DFT results

- Al adatom on Al-terminated fluorite AuAl2(111), most stable termination, unreconstructed: PBEsol (remark: not checked against measurements; this ideal face wouldn't be stable in equilibrium) effective formation energy (against the bulk, stoichiometric crystal at 300 °C) 0.06 eV
- NiSi2 (Fm-3m), interstitial Ni: r²SCAN (remark: not checked against measurements; which defect holds an off-stoichiometry is unsure) effective formation energy (stoichiometric crystal at 300 °C) 2.89 eV
- Al adatom on the CsCl-type RhAl(210) surface with Al termination, most stable termination, unreconstructed: r²SCAN (remark: not checked against measurements; uses lower magnetic states in which it wasn't relaxed) effective formation energy (against the bulk, stoichiometric crystal at 300 °C) 1.38 eV
- atomic Ca(ads) on the Ca/Si-terminated (001) plane of CrB-type CaSi, ideal truncation of the bulk crystal: PBEsol (remark: not checked against measurements; this ideal face wouldn't be stable in equilibrium) effective formation energy (against the bulk, stoichiometric crystal at 300 °C) 0.47 eV
- Si adatom on Si-terminated W5Si3-type W5Si3(100), most stable termination, unreconstructed: RPBE (remark: not checked against measurements; may include the magnetism of the slab's underside; uses lower magnetic states in which it wasn't relaxed) effective formation energy (against the bulk, stoichiometric crystal at 300 °C) 0.61 eV
- rhodium silicide (RhSi) (Pnma), complex of one Si atom on an Rh site and one Rh vacancy: PBEsol (remark: the same calculation in r2SCAN missed its lab check on diffusion in compounds) effective formation energy (stoichiometric crystal at 300 °C) 4.75 eV
- Al vacancy on Al/Y-terminated D019 Al3Y(10-10), most stable termination, unreconstructed: r²SCAN (remark: not checked against measurements) effective formation energy (against the bulk, stoichiometric crystal at 300 °C) 1.25 eV
- Ru adatom on the Al/Ru-terminated (112) surface of Os2Al3-type Ru2Al3, most stable termination, unreconstructed: RPBE (remark: not checked against measurements; uses lower magnetic states in which it wasn't relaxed; this ideal face wouldn't be stable in equilibrium) effective formation energy (against the bulk, stoichiometric crystal at 300 °C) 0.95 eV
- Ni vacancy on Al/Ni-terminated D513 Ni2Al3(11-20), ideal truncation of the bulk crystal: PBEsol (remark: not checked against measurements; this ideal face wouldn't be stable in equilibrium) effective formation energy (against the bulk, stoichiometric crystal at 300 °C) 0.17 eV
- the Co vacancy on Si-terminated fluorite CoSi2(111), ideal cut, lowest-energy termination: PBEsol (remark: not checked against measurements; this ideal face wouldn't be stable in equilibrium) effective formation energy (against the bulk, stoichiometric crystal at 300 °C) 0.15 eV
- Al2Sc (Fd-3m), complex of one Sc atom on an Al site and one Al vacancy: r²SCAN (remark: this method missed its lab check on diffusion in compounds) effective formation energy (stoichiometric crystal at 300 °C) 2.72 eV
- dihafnium silicide (Hf2Si) (I4/mcm), Si_i center: PBEsol (remark: not checked against measurements) effective formation energy (stoichiometric crystal at 300 °C) 4.51 eV
- Zr3Al (Pm-3m), paired Zr and Al vacancies: PBEsol (remark: the same calculation in r2SCAN missed its lab check on diffusion in compounds) effective formation energy (stoichiometric crystal at 300 °C) 4.25 eV
- single Al vacancy on CuAl(20-1) (C2/m structure, Al/Cu termination), ideal cut, cell with β = 125°: PBEsol (remark: not checked against measurements; a lower form of the defect may exist; another, rearranged cut of this plane is lower; this ideal face wouldn't be stable in equilibrium) effective formation energy (against the bulk, stoichiometric crystal at 300 °C) 1.01 eV
- ruthenium monosilicide (RuSi) (Pm-3m), V_Ru center: r²SCAN (remark: this method missed its lab check on diffusion in compounds) effective formation energy (stoichiometric crystal at 300 °C) 0.46 eV
- surface V_Zr on ZrAl(001) (CrB prototype, Al/Zr termination), ideal truncation of the bulk crystal: r²SCAN (remark: not checked against measurements; its lowest form is Al vacancy plus Al on Zr's site; may include the magnetism of the slab's underside; uses lower magnetic states in which it wasn't relaxed; this ideal face wouldn't be stable in equilibrium) effective formation energy (against the bulk, stoichiometric crystal at 300 °C) 0.74 eV
- OsAl (Pm-3m), complex of one Os atom on an Al site and one Al vacancy: RPBE (remark: the same calculation in r2SCAN missed its lab check on diffusion in compounds; its lowest form is Os vacancy plus 2 × Os on Al's site; uses lower magnetic states in which it wasn't relaxed) effective formation energy (stoichiometric crystal at 300 °C) 2.04 eV
- Cu3Al (Pmmn), complex of one Al atom on an Cu site and one Cu vacancy, axes labelled so that a is shorter than b: PBEsol (remark: the same calculation in r2SCAN missed its lab check on diffusion in compounds) effective formation energy (stoichiometric crystal at 300 °C) 1.36 eV
- Si adatom on the ThSi2-type LaSi2(001) surface with Si termination, most stable termination, unreconstructed: PBEsol (remark: not checked against measurements; this ideal face wouldn't be stable in equilibrium) effective formation energy (against the bulk, stoichiometric crystal at 300 °C) -0.42 eV
- surface Al vacancy on Al-terminated Al4Ca(101) (I4/mmm phase), most stable termination, unreconstructed: RPBE (remark: not checked against measurements; this ideal face wouldn't be stable in equilibrium) effective formation energy (against the bulk, stoichiometric crystal at 300 °C) 0.43 eV
- isolated Al adatom on tetragonal D0_22 Al3Ta(001) with Al termination, most stable termination, unreconstructed: PBEsol (remark: not checked against measurements; this ideal face wouldn't be stable in equilibrium) effective formation energy (against the bulk, stoichiometric crystal at 300 °C) 0.10 eV
- copper dialuminide (CuAl2) (I4/mcm), complex of one Cu atom on an Al site and one Al vacancy: r²SCAN (remark: this method missed its lab check on diffusion in compounds) effective formation energy (stoichiometric crystal at 300 °C) 1.81 eV
- surface V_Zr on ZrSi(111) (CrB prototype, Si/Zr termination), most stable termination, unreconstructed: PBEsol (remark: not checked against measurements) effective formation energy (against the bulk, stoichiometric crystal at 300 °C) 1.27 eV
- titanium trialuminide (Al3Ti) (I4/mmm), Ti_i center, Strukturbericht D0_22: r²SCAN (remark: not checked against measurements; its lowest form is Ti on Al's site plus Al interstitial; uses lower magnetic states in which it wasn't relaxed) effective formation energy (stoichiometric crystal at 300 °C) 3.57 eV, binding energy (positive if they attract) (Ti on Al's site and Al interstitial) 0.03 eV